compound; symmetry; case; method; result; experiment
YSi2TaO8; I-4m2; -; HSE06@PBE; calculated smallest direct gap 5.711 eV; -
MnMgSeTe; Pmm2; -; MS2; conduction-band effective mass 0.53 m0; -
cubic RuSrO3; Pm-3m; at p = 5 GPa; LDA; magnetization M 0.08 μB/atom; RuSrO3 (orthorhombic perovskite, Pnma) at ambient pressure: saturation moment per atom 0.28 μB
ordered Sc0.5In0.5N; P4/mmm; -; RPBE; min. optical phonon freq. at Γ (imag. as negative) 140.1 1/cm; -
InN; -; -0.75% [1-100] uniaxial strain; PET-OMat-S (machine-learned potential); "elastic strain energy 0.432 meV per atom; axial stress under uniaxial loading (tensile positive) -1.156 GPa"; -
L10 GaMn; P4/mmm; -; LDA; volume 12.4 Å3/atom; -
HfLa2BaO6; P21/c; -; GGA-PBEsol; calculated smallest direct gap 3.820 eV; -
InGaAl4N6; P3m1; -; SevenNet-0 (machine-learned potential); volume 11.7 Å3/atom; -